DFT results

* SnH3(NiPr2)(g) dissociating to SnH3(g) and NiPr2(g): r²SCAN-D4//ωB97X-D3(BJ) (remark: not checked against measurements) energy required to break the bond at T = 0 K 2.19 eV
* IrHF → IrF + H (gas phase): r²SCAN-D4//ωB97X-D3(BJ) (remark: not checked against measurements; includes a large, rough spin-orbit shift; a ground state's spin is unsure) energy required to break the bond at T = 0 K 2.87 eV